We ran r2SCAN on Cs2CdThO4 (P2/m) and found that its effective mass of holes at 3° to the bc-plane normal is 1.3 m_e, its b-axis hole mass mh,b is 1.7 m_e and its m* of holes at 3° from the c-axis is 4.9 m_e. We ran r2SCAN on Y6GaSi2 (Immm, no. 71) and found that its CIELAB lightness L* is 76, its a* coordinate in CIELAB color space is 2, its b* coordinate in CIELAB colour space is 1 and its C* (CIELAB color) is 2. We ran r2SCAN+rVV10 on CaPbMgCl6 (P-31c) and found that its calculated electronic band gap is 4.6 eV. When BiMg2O2(AsO4) (Cmcm) is calculated with r2SCAN shifted to the HSE06 gap, the static index of refraction (electronic only) is 1.87, the optical permittivity ε_opt is 3.49, the RI at 589 nm is 1.91, the long-wavelength refractive-index anisotropy is 0.069, the Δn(589 nm) is 0.079 and the constringence is 33. When Ca2LaCu2Zn2Si4 (Immm, no. 71) is calculated with r2SCAN, the mean interband ε″ (800–2500 nm) is 24. When Ni2Rh7Ir2 (P-1, no. 2) is calculated with r2SCAN, the stiffness matrix element C24 is -19.0 GPa, the stiffness matrix element C25 is 13.0 GPa, the stiffness matrix element C26 is 32.6 GPa, the stiffness matrix element C34 is 29.3 GPa, the stiffness matrix element C35 is 9.9 GPa and the stiffness matrix element C36 is -23.5 GPa. When Sr3OS2 (P-3m1, no. 164) is calculated with r2SCAN, the stiffness matrix element C11 is 97.9 GPa, the stiffness matrix element C12 is 45.0 GPa, the stiffness matrix element C13 is 38.1 GPa, the stiffness matrix element C33 is 106 GPa, the stiffness matrix element C44 is 45.8 GPa and the stiffness matrix element C14 is 1.5 GPa. We ran r2SCAN on Pt2Ge3 (R-3c, no. 167) and found that its per-atom electron population of the occupied Pt(5d) states is 8.9, its Pt 5d-band center vs. EF (occupied states) is -4.29 eV, its per-atom electron population of the occupied Ge(4s) states is 1.6, its Ge 4s-band center vs. EF (occupied states) is -8.68 eV, its per-atom electron population of the occupied Ge(4p) states is 2.5 and its Ge 4p-band center vs. EF (occupied states) is -3.65 eV. We ran r2SCAN on CaMg3Rh (P2_1/m, no. 11) and found that its unscreened Drude ħω_p is 4.38 eV, its minimum unscreened ħω_p over polarizations is 3.87 eV, its lowest plasmon energy is 8.87 eV, its −Re(ε)/Im(ε) at a wavelength of 633 nm is 1.1, its absorptance averaged over the solar spectrum in the opaque limit is 28 % and its fraction of daylight transmitted by a 10-nm-thick film is 37 %. We ran r2SCAN on Ta3Nb3Ir2 (R32, no. 155) and found that its formation energy from the elements is -0.5 eV atom⁻¹. When Ag2HgSnS4 (I-42m, no. 121) is calculated with r2SCAN+rVV10 shifted to the HSE06 gap, the RI at 589 nm (polarization ⊥ c) is 2.73 and the refractive index n in the crystallographic c direction at λ = 589 nm is 2.92. We ran r2SCAN on RhGa5 (Cmcm, no. 63) and found that its Drude plasma energy ħΩ_p is 5.06 eV, its rms electron group velocity at EF is 6.89 ×10⁵ m/s, its ρ0λ product is 14.0 ×10⁻¹⁶ Ω m², its ωp,min is 3.69 eV, its maximum plasma frequency is 5.91 eV and its resistivity scaling figure of merit ρλ for the best axis is 10.7 ×10⁻¹⁶ Ω m².